Computed values

Compound; Space group; Case; Theory; Remark; Result
hexagonal GaN; -; Mn–Mg complex (MnGa–MgGa), charge -1, Cs symmetry, local vibrational mode: the 2nd highest of 4, in a phonon gap; r2SCAN; its lab check passed, but had no case like this; "harmonic wavenumber 372 cm-1; harmonic wavenumber (²⁶Mg in place of ²⁴Mg at the defect's Mg) 367 cm-1"
Co; Fm-3m; He migration by the interstitial mechanism, ferromagnetic; RPBE + harmonic transition-state theory; "not checked against measurements; most of the impurity would be trapped at vacancies, so a measured diffusivity would be lower"; "log10 of the diffusivity in m²/s (100 °C) -9.8; log10 of the diffusivity in m²/s (400 °C) -8.2; log10 of the diffusivity in m²/s (800 °C) -7.5; activation energy of diffusion (Arrhenius slope at 400 °C) 0.25 eV; log10 of the diffusion prefactor D0 in m²/s (400 °C) -6.3"